First-principles data

## ordered Mg0.8Zn0.2Se [P21, No. 4]
r2SCAN+rVV10 results
E_form: -1.3 eV atom⁻¹

## α-diplatinum silicide
r²SCAN results
E_form: -0.8 eV atom⁻¹
experiment: formation enthalpy -213.4 kJ/mol